| compound | symmetry | method | remark | result |
|---|---|---|---|---|
| rhombohedral YAlCO | R3̄m, No. 166 | PBEsol | - | elastic constant C13 103.4 GPa; elastic constant C33 272.1 GPa; elastic constant C44 112.0 GPa; Poisson's ratio (Hill average) 0.227; longitudinal speed of sound in a polycrystal 8.226 km/s; transverse speed of sound in a polycrystal 4.886 km/s |
| NbZrCu2 | P4mm | HSE06 | - | elastic constant C13 123.3 GPa; elastic constant C33 201.3 GPa; elastic constant C44 74.43 GPa; Poisson's ratio (Hill average) 0.333; longitudinal speed of sound in a polycrystal 5.230 km/s; transverse speed of sound in a polycrystal 2.616 km/s |
| tetragonal Al₄P₃As | P4̄m2, No. 115 | HSE06 | - | elastic constant C13 64.56 GPa; elastic constant C33 132.7 GPa; elastic constant C44 63.87 GPa; Poisson's ratio (Hill average) 0.261; Vickers hardness (empirical estimate) 7.508 GPa; longitudinal speed of sound in a polycrystal 7.513 km/s |
| rhombohedral Ti₂Pt₂GeSn | R3m, No. 160 | PBEsol | - | elastic constant C13 108.5 GPa; elastic constant C33 260.5 GPa; elastic constant C44 56.66 GPa; Poisson's ratio (Hill average) 0.326; longitudinal speed of sound in a polycrystal 4.867 km/s; transverse speed of sound in a polycrystal 2.471 km/s |
| LiAgAl2Te4 | I-4 | HSEsol | - | elastic constant C13 34.04 GPa; elastic constant C33 53.50 GPa; elastic constant C44 22.68 GPa; Poisson's ratio (Hill average) 0.320; longitudinal speed of sound in a polycrystal 3.596 km/s; transverse speed of sound in a polycrystal 1.852 km/s |
| Mg5STe4 | I-4m2 | PBEsol | - | elastic constant C13 34.61 GPa; elastic constant C33 42.67 GPa; elastic constant C44 17.03 GPa; Poisson's ratio (Hill average) 0.359; longitudinal speed of sound in a polycrystal 3.936 km/s; transverse speed of sound in a polycrystal 1.843 km/s |
| rhombohedral Au₂GaSb | R3̄m, No. 166 | PBEsol | - | elastic constant C13 90.00 GPa; elastic constant C33 96.33 GPa; elastic constant C44 37.99 GPa; Drude plasma energy (mean over directions) 8.883 eV; Drude plasma energy (in the basal plane) 8.377 eV; Drude plasma energy (along c) 9.817 eV |
| trigonal BeZn₅S₄Se₂ | P3m1, No. 156 | PBEsol | - | elastic constant C13 43.70 GPa; elastic constant C33 147.5 GPa; elastic constant C44 30.06 GPa; Poisson's ratio (Hill average) 0.299; longitudinal speed of sound in a polycrystal 5.253 km/s; transverse speed of sound in a polycrystal 2.811 km/s |
| tetragonal ZnSiN₂ | I4̄2d, No. 122 | PBEsol | - | elastic constant C13 169.2 GPa; elastic constant C33 304.0 GPa; elastic constant C44 171.4 GPa; Poisson's ratio (Hill average) 0.262; longitudinal speed of sound in a polycrystal 8.689 km/s; transverse speed of sound in a polycrystal 4.934 km/s |
| hexagonal NaBeAs | P6̄m2, No. 187 | PBEsol | - | elastic constant C13 4.29 GPa; elastic constant C33 63.78 GPa; elastic constant C44 10.45 GPa; Poisson's ratio (Hill average) 0.240 |
| rhombohedral CsZnSb | R3m, No. 160 | LDA | - | elastic constant C13 6.10 GPa; elastic constant C33 46.98 GPa; elastic constant C44 1.99 GPa; Poisson's ratio (Hill average) 0.341 |
| trigonal In₃Al₃P₅As | P3m1, No. 156 | PBEsol | - | elastic constant C13 39.66 GPa; elastic constant C33 148.9 GPa; elastic constant C44 29.24 GPa; Poisson's ratio (Hill average) 0.290; Vickers hardness (empirical estimate) 5.410 GPa; longitudinal speed of sound in a polycrystal 5.569 km/s |
| tetragonal Be₄CdTe₅ | I4̄m2, No. 119 | r2SCAN | - | elastic constant C13 39.36 GPa; elastic constant C33 92.34 GPa; elastic constant C44 38.14 GPa; Poisson's ratio (Hill average) 0.254; longitudinal speed of sound in a polycrystal 4.338 km/s; transverse speed of sound in a polycrystal 2.491 km/s |
| Ag4TiTe4 | I-42m | PBEsol | - | elastic constant C13 40.77 GPa; elastic constant C33 65.82 GPa; elastic constant C44 15.24 GPa; Poisson's ratio (Hill average) 0.357; longitudinal speed of sound in a polycrystal 3.237 km/s; transverse speed of sound in a polycrystal 1.526 km/s |
| trigonal RbMgBiBr₆ | P312, No. 149 | LDA | doubtful: it relaxed to a cell whose proportions differ from the given one's by over 8% | elastic constant C13 13.14 GPa; elastic constant C33 11.82 GPa; elastic constant C44 7.80 GPa; Poisson's ratio (Hill average) 0.345; longitudinal speed of sound in a polycrystal 2.292 km/s; transverse speed of sound in a polycrystal 1.116 km/s |
| hexagonal LiHfNO | P6̄m2, No. 187 | LDA | - | elastic constant C13 67.47 GPa; elastic constant C33 549.3 GPa; elastic constant C44 103.8 GPa; Poisson's ratio (Hill average) 0.333 |
| MgCd4S2Se3 | R3m | PBEsol | - | elastic constant C13 38.32 GPa; elastic constant C33 86.61 GPa; elastic constant C44 13.87 GPa; Poisson's ratio (Hill average) 0.364; longitudinal speed of sound in a polycrystal 3.933 km/s; transverse speed of sound in a polycrystal 1.816 km/s |
| rhombohedral Sc₂SbTe | R3̄m, No. 166 | PBEsol | - | elastic constant C13 53.31 GPa; elastic constant C33 100.4 GPa; elastic constant C44 57.50 GPa; Drude plasma energy (mean over directions) 4.248 eV; Drude plasma energy (in the basal plane) 4.334 eV; Drude plasma energy (along c) 4.071 eV |
| tetragonal Co₂FeGa | P4/mmm, No. 123 | HSE06 | - | elastic constant C13 77.82 GPa; elastic constant C33 200.2 GPa; elastic constant C44 134.2 GPa; largest spin moment on one atom 3.186 μB; Poisson's ratio (Hill average) 0.195; longitudinal speed of sound in a polycrystal 5.370 km/s |
| Cd4Mg2STe5 | P3m1 | PBEsol | - | elastic constant C13 28.35 GPa; elastic constant C33 68.89 GPa; elastic constant C44 11.71 GPa; Poisson's ratio (Hill average) 0.350; longitudinal speed of sound in a polycrystal 3.440 km/s; transverse speed of sound in a polycrystal 1.651 km/s |
| InAl4P5 | I-4 | LDA | - | elastic constant C13 64.42 GPa; elastic constant C33 127.0 GPa; elastic constant C44 59.76 GPa; Poisson's ratio (Hill average) 0.271; Vickers hardness (empirical estimate) 6.937 GPa; longitudinal speed of sound in a polycrystal 6.975 km/s |
| tetragonal VNi₂Ga | P4/mmm, No. 123 | PBEsol | - | elastic constant C13 180.3 GPa; elastic constant C33 249.0 GPa; elastic constant C44 128.5 GPa; Drude plasma energy (mean over directions) 5.515 eV; Drude plasma energy (in the basal plane) 5.442 eV; Drude plasma energy (along c) 5.659 eV |
| rhombohedral TlInS₂ | R3m, No. 160 | PBEsol | - | elastic constant C13 33.94 GPa; elastic constant C33 92.72 GPa; elastic constant C44 23.24 GPa; Poisson's ratio (Hill average) 0.300; longitudinal speed of sound in a polycrystal 3.569 km/s; transverse speed of sound in a polycrystal 1.909 km/s |
| tetragonal Ti₂InAl | P4/mmm, No. 123 | PBEsol | - | elastic constant C13 75.57 GPa; elastic constant C33 183.0 GPa; elastic constant C44 93.41 GPa; Drude plasma energy (mean over directions) 4.049 eV; Drude plasma energy (in the basal plane) 4.697 eV; Drude plasma energy (along c) 2.249 eV |